SiOCH, modeled as methylated amorphous SiO2 with 2.8 Si-CH3 and 1.4 OH per nm², tricarbonyl(trimethylenemethane)ruthenium adsorbed on a full inhibitor layer of tris(dimethylamino)(methyl)silane (bound by SiMe(NMe2)3 + H* → SiC5H15N2* + C2H7N; 0.7 per nm²), 1.45 nm² cell by r2SCAN+rVV10 (remark: one patch of a glass that a learned potential made; the slab may have a lower form) -> closest approach of the molecule's H to any surface Si atom 2.88 angstrom, z-position of the precursor Ru relative to the top heavy atom of the undisturbed layer -0.7 angstrom, net Bader charge on the adsorbed molecule -0.01 e